According to rev-vdW-DF2 on r2SCAN+rVV10 geometries, one Ar atom on free-standing graphene with a six-atom hole (one ring) (at the transition state for passing through) has a size of the largest atomic moment that opposes the main one (in its PAW sphere) of 0.54 μB and a size of the largest atomic moment (in its PAW sphere) of 0.54 μB.